DFT results

We ran LDA on CrAl (Fd-3m) (+1.5% biaxial strain in the (110) plane) and found that its net magnetic moment μ is 0.00 Bohr magnetons per atom.

When Lu3ScO6 (R-3) is calculated with HSE06, the theoretical band gap is 5.92 eV.

When Nb5Cr (Cmmm) is calculated with PET-OMat-S (machine-learned potential), the V/N is 17.2 Å^3/atom.

When MnSn2TaO8 (Imm2) is calculated with r2SCAN, the enthalpy of formation is -2.24 eV atom⁻¹.

When In2BiP (P-4m2) is calculated with SevenNet-0+D3(BJ) (machine-learned potential) (remark: doubtful: it relaxed to a cell whose proportions differ from the given one's by over 8%), the enthalpy of formation is 0.04 eV atom⁻¹.

We ran EAM (force field) on Ag2Ni (P-3m1) and found that its V/N is 15.5 Å^3/atom.

We ran r2SCAN on Y6In2O (Fm-3m) and found that its V/N is 25.3 Å^3/atom.

We ran LAK on PtF2 (Pa-3) (remark: doubtful: it includes the strain energy of another functional's geometry) and found that its enthalpy of formation is -1.05 eV atom⁻¹.

We ran r2SCAN on Pd3Sn (Fm-3m) and found that its cell length a is 6.368 angstrom, its density is 11.26 g/cm³ and its average nearest-neighbour interatomic distance is 2.758 angstrom.

We ran r2SCAN on Sc4CoAg3 (P4/mmm) (+3.6% uniaxial strain along [001]) and found that its net magnetic moment μ is 0.07 Bohr magnetons per atom.

When VMoSiC3 (P3m1) is calculated with PET-OMat-S (machine-learned potential), the enthalpy of formation is 0.18 eV atom⁻¹.

We ran DD-RSH-CAM on half-Heusler TiPtGe (F-43m) (+1.5% uniaxial strain along [110], other dimensions held) and found that its theoretical direct gap Eg,dir is 2.339 eV.

When TiNi6Ga (P4/mmm) is calculated with r2SCAN, the cell length a is 3.568 angstrom, the c is 7.035 angstrom, the density is 8.707 g/cm³, the average nearest-neighbour interatomic distance is 2.500 angstrom, the minimum distance from Ti to its nearest neighbors is 2.516 angstrom and the maximum distance from Ti to its first-shell neighbors is 2.523 angstrom.

We ran vdW-DF2 on KSeO4 (P-1) (+1.5% uniaxial strain along [100]) and found that its CBM effective mass is 1.16 m0.

When Pd12AuSn3 (P4/mmm) (-2% uniaxial strain along [001]) is calculated with SOGGA, the DOS within ~0.4 eV of EF is 0.707 states/eV per atom, the elastic strain energy is 1.904 meV per atom and the axial stress under uniaxial loading (tensile positive) is -1.843 GPa.

We ran PBEsol on VMnAl2 (P4/mmm) (-1.5% biaxial strain in the (001) plane) and found that its orbital magnetic moment of the most magnetic element is 0.021 Bohr magnetons, its elastic strain energy is 1.525 meV per atom and its direction-averaged in-plane stress σip (positive for tension) is -1.806 GPa.